Simulation summary

| Formula | Space group | Case | Theory | Remark | Result |
|---|---|---|---|---|---|
| alpha-quartz SiO2 | P3221 | C on Si's site next to a vacancy of O, charge +2, C1 symmetry, local vibrational mode: the highest of 2 found about its light atoms, mainly a stretch of O-C | r2SCAN | its lab check passed, but had no case like this; further local modes may be missing | harmonic vibrational frequency 1536 cm⁻¹; harmonic vibrational wavenumber after ¹²C → ¹³C isotopic substitution of the defect's C 1497 cm⁻¹; harmonic vibrational frequency with ¹⁸O substituted for ¹⁶O at an O site 1.27 Å from the defect C atom 1518 cm⁻¹ |
| 2×1-reconstructed (100) face of silicon with one hydrogen atom chemisorbed on every dimer atom | - | loss peak (mostly the Si-H stretch of SiH bonded to three Si) in the infrared difference spectrum (after less before, reacting groups only, field normal to the surface, 20 cm-1 line width) of the step Si-H* + HfCl4 → Si-HfCl3* + HCl, cell covering 1.2 square nanometres | r2SCAN+rVV10 | the product may have lower forms | harmonic frequency 2156 cm⁻¹ |
| β-Si3N4(0001) surface terminated with 6.0 NH2 and 6.0 NH per nm² | - | band of the twist of NH2 bonded to two Si (mixed with the Mo-N stretch of N bonded to Mo and Si; Si-N stretch of N bonded to Mo and Si; the lower in wavenumber of 2 such; one mode per cell) at the reacting site after the step N-H* + MoF6 → N-MoF5* + HF, cell covering 1.5 square nanometres | PBEsol | such values missed their lab check in r2SCAN+rVV10; the product may have lower forms | harmonic frequency 1070 cm⁻¹ |